PbHgS2 (space group Amm2) by r2SCAN+rVV10+SOC => volume 24.1 Å³/atom